interstitial O near the interface of SiO2 on 4H-SiC(1-100) (0.0 Å into the 4H-SiC from interface 2, bonded to 1 C + 1 Si at charge +1, bonded to 2 Si at charge -2) was studied in HISS (remark: one site in one model; one charge is only metastable; the same calculation in HSE06 missed its lab check), where its +1/0 trap level above the valence band edge of 4H-SiC equals -0.04 eV.
Within PBEsol, an uncharged 180° domain wall in an SnS-type monolayer of GeS (at +2% strain along the armchair axis with the other axis held, started between two rows, two walls per 10 cells) (remark: not checked against measurements; the wall may be at a saddle, and functionals differ widely) is found to have a DW energy E_DW (negative if the striped state is preferred) of 77.99 meV/Å, a wall width from the steepest gradient between rows of 4.4 angstrom and a maximum polar displacement within a domain as a fraction of the single-domain value of 0.99.